First-principles data

formation of CH₃CH(CH₃)O* and SiI₂* from SiI₂OCH(CH₃)₂* on (021)-oriented C49-TiSi₂ with silicon termination (axis convention a < c < b) / harmonic transition-state theory on RPBE//rev-vdW-DF2 / log10(k_1/s⁻¹), forward step, T = 200 °C 6.7 / log10(k_1/s⁻¹), forward step, T = 300 °C 7.7 / log10(k_1/s⁻¹), forward step, T = 400 °C 8.5
SiH₃SiH₂SiH₂(a) → SiH₃SiH₂(a) + SiH₂(a) on the (110) face of CsCl-prototype RuSi terminated by both Ru and Si / harmonic transition-state theory on r2SCAN+rVV10//rev-vdW-DF2 (remark: the same calculation in rev-vdW-DF2 missed its lab check on barriers; an adsorbate has partly split; the barrier may be too low, as DFT didn't follow the whole path) / log10(k_1/s⁻¹), forward step, T = 200 °C 3.8 / log10(k_1/s⁻¹), forward step, T = 300 °C 5.4 / log10(k_1/s⁻¹), forward step, T = 400 °C 6.6
elementary step Ni(CH₂CHCH₂)₂* + H* → Ni(CH₂CHCH₂)* + CH₃CHCH₂* on Ni(111) / harmonic transition-state theory on rev-vdW-DF2 (remark: this method missed its lab check on barriers; the saddle is only one stage's, and another may be higher; DFT didn't follow the whole path) / log10(k_f/s⁻¹) at 200 °C, per site at unit coverages 1.6 / log10(k_f/s⁻¹) at 300 °C, per site at unit coverages 3.6 / log10(k_f/s⁻¹) at 400 °C, per site at unit coverages 5.1 / log10(k_rev/s⁻¹) at 300 °C, per site at unit coverages 4.2
reaction Si2Cl6* → 2 SiCl3* on Ni/Si-terminated NiSi(111) precovered with 2.6 Si per nm², in-plane cell area 1.16 nm² / harmonic transition-state theory on RPBE//rev-vdW-DF2 (remark: only an estimate, as no saddle converged; may be too fast, as any rise to the separated fragments isn't counted; the reactant is unbound in this method, so this means little) / log10(k_1/s⁻¹), forward step, T = 200 °C -3.2 / log10(k_1/s⁻¹), forward step, T = 300 °C -0.3 / log10(k_1/s⁻¹), forward step, T = 400 °C 1.7
the reaction C2H4* → CH2CH* + H* on Ir(211) / harmonic transition-state theory on RPBE//rev-vdW-DF2 / log10(k_1/s⁻¹), forward step, T = 200 °C 10.6 / log10(k_1/s⁻¹), forward step, T = 300 °C 11.0 / log10(k_1/s⁻¹), forward step, T = 400 °C 11.3 / log10(k_rev/s⁻¹) at 300 °C, per site at unit coverages 7.2 / log10 of the reaction probability per gas-surface collision at 300 °C 0.0
bond scission of adsorbed CH₃C(O)₂CHC(CH₃)O that gives CH₃C(O)₂CHC(CH₂)O* and H* on molybdenum (111) / harmonic transition-state theory on RPBE//rev-vdW-DF2 / log10(k_1/s⁻¹), forward step, T = 200 °C 11.1 / log10(k_1/s⁻¹), forward step, T = 300 °C 11.3 / log10(k_1/s⁻¹), forward step, T = 400 °C 11.5 / log10(k_rev/s⁻¹) at 300 °C, per site at unit coverages 7.8
bond scission of adsorbed CH₂C that gives CHC* and H* on ruthenium (0001) / harmonic transition-state theory on RPBE//rev-vdW-DF2 / log10(k_1/s⁻¹), forward step, T = 200 °C 4.9 / log10(k_1/s⁻¹), forward step, T = 300 °C 6.4 / log10(k_1/s⁻¹), forward step, T = 400 °C 7.4 / log10(k_rev/s⁻¹) at 300 °C, per site at unit coverages 5.6
reaction AlH3(N(CH3)3)* → AlH2(N(CH3)3)* + H* on Al/Sc-terminated Al3Sc(111) precovered with 6.9 Cl per nm², in-plane cell area 1.16 nm² / harmonic transition-state theory on rev-vdW-DF2 (remark: this method missed its lab check on clean surfaces' barriers; an adsorbed state may be short-lived; it may split as it lands; may be too fast, as any rise to the separated fragments isn't counted) / log10(k_1/s⁻¹), forward step, T = 200 °C 10.7 / log10(k_1/s⁻¹), forward step, T = 300 °C 11.1 / log10(k_1/s⁻¹), forward step, T = 400 °C 11.5
the reaction RhCl(CO)* → RhCl* + CO* on Rh(111) / harmonic transition-state theory on r2SCAN+rVV10//rev-vdW-DF2 (remark: the same calculation in rev-vdW-DF2 missed its lab check on barriers; an earlier saddle may be higher; the slab's lower magnetic state isn't used) / log10(k_1/s⁻¹), forward step, T = 200 °C 7.3 / log10(k_1/s⁻¹), forward step, T = 300 °C 8.3 / log10(k_1/s⁻¹), forward step, T = 400 °C 8.9 / log10(k_rev/s⁻¹) at 300 °C, per site at unit coverages 12.4
loss of one F atom from adsorbed PF₂ to the surface, forming PF* and F*, on Si-terminated MoSi₂(112) in the tetragonal phase / harmonic transition-state theory on RPBE//rev-vdW-DF2 / log10(k_1/s⁻¹), forward step, T = 200 °C 3.3 / log10(k_1/s⁻¹), forward step, T = 300 °C 4.9 / log10(k_1/s⁻¹), forward step, T = 400 °C 6.0 / log10(k_rev/s⁻¹) at 300 °C, per site at unit coverages -6.3
reaction Ti(N(CH3)2)2(C2H5)Cl* + H* → Ti(N(CH3)2)2Cl* + C2H6* on Al-terminated Al3Ti(110) / harmonic transition-state theory on r2SCAN+rVV10//rev-vdW-DF2 (remark: the same calculation in rev-vdW-DF2 missed its lab check on barriers) / log10(k_f/s⁻¹) at 200 °C, per site at unit coverages 7.0 / log10(k_f/s⁻¹) at 300 °C, per site at unit coverages 8.2 / log10(k_f/s⁻¹) at 400 °C, per site at unit coverages 9.0 / log10(k_rev/s⁻¹) at 300 °C, per site at unit coverages -1.2
the reaction HF* → F* + H* on Al-terminated θ-CuAl2(001) precovered with 10.9 F per nm², 1.46 nm² cell / harmonic transition-state theory on optB88-vdW//rev-vdW-DF2 (remark: the same calculation in rev-vdW-DF2 missed its lab check on clean surfaces' barriers; the surface itself rearranges; the layer rearranges into a lower form than its reference; the layer has a lower arrangement that the search missed; the barrier may be too high, as the path starts above the reactants' lowest state; counts from the reactant's rearranged layer; the top may be too high, as its layer is in a higher form than the reactant's; the search may have missed a lower arrangement of the layer; may include a further rebuilding of the surface; the saddle is mainly another motion than the bond's breaking) / log10(k_1/s⁻¹), forward step, T = 200 °C 4.4 / log10(k_1/s⁻¹), forward step, T = 300 °C 6.2 / log10(k_1/s⁻¹), forward step, T = 400 °C 7.5
Ti(NH₃)Cl₂* → Ti(NH₂)Cl₂* + H* on N/Ti-terminated TiN(100) / harmonic transition-state theory on optB88-vdW//rev-vdW-DF2 (remark: the same calculation in rev-vdW-DF2 missed its lab check on barriers) / log10(k_1/s⁻¹), forward step, T = 200 °C 5.8 / log10(k_1/s⁻¹), forward step, T = 300 °C 6.8 / log10(k_1/s⁻¹), forward step, T = 400 °C 7.6 / log10(k_rev/s⁻¹) at 300 °C, per site at unit coverages 2.4
the reaction NiCl2* + SiI3* → NiCl* + SiClI3* on Si-terminated NiSi2(111) / harmonic transition-state theory on rev-vdW-DF2 (remark: this method missed its lab check on barriers; only an estimate, as no saddle converged) / log10(k_f/s⁻¹) at 200 °C, per site at unit coverages 8.7 / log10(k_f/s⁻¹) at 300 °C, per site at unit coverages 9.4 / log10(k_f/s⁻¹) at 400 °C, per site at unit coverages 9.9 / log10(k_rev/s⁻¹) at 300 °C, per site at unit coverages 13.1
elementary step Pt(CH₃)* + O* → Pt(CH₂)* + OH* on Pt(111) / harmonic transition-state theory on rev-vdW-DF2 (remark: this method missed its lab check on barriers) / log10(k_f/s⁻¹) at 200 °C, per site at unit coverages -2.5 / log10(k_f/s⁻¹) at 300 °C, per site at unit coverages 0.0 / log10(k_f/s⁻¹) at 400 °C, per site at unit coverages 1.8 / log10(k_rev/s⁻¹) at 300 °C, per site at unit coverages 1.6
SiHCH₂CHCH₂* → SiCH₂CHCH₂* + H* on Co/Si-terminated CoSi(100) / harmonic transition-state theory on r2SCAN+rVV10//rev-vdW-DF2 (remark: the same calculation in rev-vdW-DF2 missed its lab check on barriers; the slab's lower magnetic state isn't used) / log10(k_1/s⁻¹), forward step, T = 200 °C 9.9 / log10(k_1/s⁻¹), forward step, T = 300 °C 10.5 / log10(k_1/s⁻¹), forward step, T = 400 °C 11.0 / log10(k_rev/s⁻¹) at 300 °C, per site at unit coverages 13.1